At the HSE06 level, Bi3Zn4Cs (space group P4/mmm) shows a C33 of 29.83 GPa, a C44 of 9.65 GPa, a νH of 0.310, a polycrystalline longitudinal sound velocity of 2.295 km/s, a polycrystalline shear wave velocity of 1.204 km/s and a Debye temperature derived from elastic moduli of 128.4 K.
According to PBEsol, PbCs2ClI4Br (space group I4mm) has a V/N of 40.4 A^3/atom.
At the HISS level, AgCuIn2 (space group I4/mmm) shows a near-Fermi-level density of states (DOS, window half-width ≈ 0.2 eV) of 0.259 states/eV per atom and an average vF of 13.19 10⁵ m/s.
According to PET-OMat-S (machine-learned potential), Pt2Co2Y4BC (space group I4/mmm) has a V/N of 18.2 A^3/atom.